{"compound": "Na2Li7As3", "space_group": "I4/mmm", "method": "PBEsol, of the electrons alone, at long wavelengths", "refractive index": 2.854, "birefringence": 0.006}
{"compound": "Sc2ZrO5", "space_group": "P-1", "method": "LDA, of the electrons alone, at long wavelengths", "refractive index": 2.225, "birefringence": 0.037}
{"compound": "BaThF6", "space_group": "P-6m2", "method": "r2SCAN, of the electrons alone, at long wavelengths", "refractive index": 1.620, "birefringence": 0.006}
{"compound": "La2MgTiO6", "space_group": "P21/c", "method": "r2SCAN, of the electrons alone, at long wavelengths", "refractive index": 2.193, "birefringence": 0.032}
{"compound": "YPaPoO6", "space_group": "C2/m", "method": "r2SCAN, of the electrons alone, at long wavelengths", "refractive index": 2.430, "birefringence": 0.075}
{"compound": "RbSiF5", "space_group": "R32", "method": "r2SCAN, of the electrons alone, at long wavelengths", "refractive index": 1.354, "birefringence": 0.006}
{"compound": "Sc2WO6", "space_group": "Pnma", "method": "r2SCAN, of the electrons alone, at long wavelengths", "refractive index": 2.217, "birefringence": 0.064}
{"compound": "RbAuTe", "space_group": "Pmma", "method": "r2SCAN, of the electrons alone", "refractive index": 2.402}
{"compound": "In2GaAlP4", "space_group": "I-4", "method": "r2SCAN, of the electrons alone, at long wavelengths", "refractive index": 2.992, "birefringence": 0.030}
{"compound": "LiRaCl3", "space_group": "R-3c", "method": "r2SCAN, of the electrons alone, at long wavelengths", "refractive index": 1.766, "birefringence": 0.005}
{"compound": "Ba2TiO4", "space_group": "Fmm2", "method": "r2SCAN, of the electrons alone", "refractive index": 2.152, "birefringence": 0.036, "measured": "Ba2TiO4 (P21/c): refractive index = 1.891 (at 589 nm, least principal value)"}
{"compound": "LiBO2", "space_group": "I-42d", "method": "r2SCAN, of the electrons alone, at long wavelengths", "refractive index": 1.677, "birefringence": 0.019}